Computed values

crystal, symmetry, theory, V/N [Å3/atom]
Gd2O2(SO4), "C2/c, No. 15", r²SCAN, 12.2